DFT results

Compound, Space group, Case, Method, Remark, Result, experiment
LiBe4In4Al5Si6N20, "Pc, monoclinic", -, r²SCAN, -, r2SCAN electronic dielectric constant 4.68, -
nickel aluminum zirconium nitride Ni2AlZr2N5, "C2/m, monoclinic", -, r²SCAN, -, V/N 10.3 Å^3/atom, -
intermetallic HfTi4Mn2(01-12) slab, "R-3m, rhombohedral", -, r²SCAN, -, surface energy 1.93 J m-2, -
molybdenum nitride Mo2N3, "Cmc21, orthorhombic", "double counting: following, bands: r2scan, kelvin: 600", r2SCAN+DMFT at 600 K, -, "smaller of the magnetic-ion shares of the valence and conduction band edge states in DMFT, taken as 0 when no gap exists or a wide band sets it 0.00 %", -
zirconium nickel silicide ZrNiSi, "F-43m, cubic", -, r²SCAN, -, mass density 6.08 g/cm³; ΔE vs. competing phases 60 meV/atom; cohesive energy per atom 5.88 eV atom⁻¹, -
calcium yttrium nickel oxide Ca5YNi3O12, "C2, monoclinic", -, r²SCAN, -, V/N 11.7 Å^3/atom, -
Mo5O14Cl2, Cm, -, r2SCAN+rVV10, -, net spin moment 0.00 μB per atom, -
copper ruthenium oxide Cu5RuO4, "P2/m, monoclinic", -, r²SCAN, -, mass density 6.87 g/cm³; ΔE vs. competing phases 146 meV/atom; cohesive energy per atom 4.23 eV atom⁻¹; electronic DOS g(EF) 0.33 per eV per atom, -
Cs2LaF5, Pnma, -, PBE0, -, enthalpy of formation -3.60 eV atom⁻¹, -
iridium vanadium oxide IrV2O6, "P321, trigonal", -, r²SCAN, -, mass density 7.36 g/cm³; ΔE vs. competing phases 55 meV/atom; cohesive energy per atom 5.76 eV atom⁻¹; electronic DOS g(EF) 0.20 per eV per atom, -
calcium osmium oxide Ca2Os2O7, "P3121, trigonal", -, r²SCAN, -, modulus of rigidity 82 GPa; E 210 GPa, -
gallium chromium molybdenum telluride GaCrMoTe4, "C2/m, monoclinic", -, r2SCAN+rVV10, the magnetic order is undecided, maximum magnetic moment on an individual atom 3.29 μB; net magnetization 0.00 T; unsigned degree of spin polarisation at EF 0.00 %; energy of the lowest non-ferromagnetic order relative to the ferromagnetic state 0.0 meV per magnetic atom, -
V2O5 (vanadium pentoxide), "Cc, monoclinic", (11-1)-oriented surface, r²SCAN, may be polar, surface energy 0.53 J m-2, -
zinc indium phosphide Zn4InP5, "Pm, monoclinic", without spin polarization, r2SCAN+rVV10, -, mass density 4.46 g/cm³; cohesive energy per atom 2.97 eV atom⁻¹, -
potassium chromium osmium oxide KCr2OsO6, "P6322, hexagonal", -, r2SCAN+U, the magnetic order is undecided, net spin moment 0.00 μB per atom, -
Ga2GeTe4, Pnma, -, r2SCAN+rVV10, -, mass density 5.81 g/cm³; ΔE vs. competing phases 116 meV/atom; cohesive energy per atom 3.05 eV atom⁻¹; electronic DOS g(EF) 0.11 per eV per atom, -
intermetallic Nb3Pd, "Pm-3n, cubic", -, r²SCAN, -, enthalpy of formation -0.16 eV atom⁻¹, -
magnesium zirconium oxide MgZr2O5, "Pnma, orthorhombic", -, r2SCAN+rVV10, -, net spin moment 0.00 μB per atom, -
Mo3BN5, "P1, triclinic", -, r²SCAN, -, net spin moment 0.01 μB per atom, -
Al3SbO6, "Cmc21, orthorhombic", -, r2SCAN+rVV10, -, mass density 4.30 g/cm³; ΔE vs. competing phases 16 meV/atom; cohesive energy per atom 5.99 eV atom⁻¹, -
Zr6N7, Cmcm, (001) surface, r²SCAN, -, surface energy 1.48 J m-2, -
titanium molybdenum telluride TiMo2Te4, "P-1, triclinic", -, r2SCAN+rVV10, -, mass density 7.58 g/cm³; cohesive energy per atom 4.21 eV atom⁻¹, -
TaO2F (tantalum dioxyfluoride), "P3121, trigonal", -, r²SCAN, -, B0 122 GPa, TaO2F (Pm-3m): bulk modulus = 36 GPa
copper tin oxide CuSn2O3, "Pm, monoclinic", -, r2SCAN+rVV10, -, mass density 7.22 g/cm³; ΔE vs. competing phases 62 meV/atom; cohesive energy per atom 4.67 eV atom⁻¹; electronic DOS g(EF) 0.09 per eV per atom, -
intermetallic Mn2Ir, "P4/mmm, tetragonal", -, r²SCAN, -, B0 139 GPa, -
Tm2GeTe4, Fd-3m, -, r2SCAN+rVV10, -, mass density 6.36 g/cm³; ΔE vs. competing phases 101 meV/atom, -
iron hafnium zirconium sulfide FeHfZrS5, "P2/c, monoclinic", -, r2SCAN+rVV10, -, mass density 4.68 g/cm³; ΔE vs. competing phases 9 meV/atom; cohesive energy per atom 5.60 eV atom⁻¹; electronic DOS g(EF) 0.11 per eV per atom, -
chromium tungsten oxide Cr2WO5, "C2/c, monoclinic", -, r2SCAN+U, -, V/N 10.7 Å^3/atom, -
Sm2CuO4, Cmce, -, r2SCAN+U, -, B0 125 GPa, -
tungsten germanide W2Ge, "P4/mmm, tetragonal", -, r²SCAN, -, net spin moment 0.00 μB per atom, -
tungsten manganese silicide W4MnSi2, "Immm, orthorhombic", -, r²SCAN, -, enthalpy of formation -0.02 eV atom⁻¹, -
nickel molybdenum nitride Ni3Mo2N4, "P2/m, monoclinic", -, r²SCAN, -, enthalpy of formation -0.26 eV atom⁻¹, -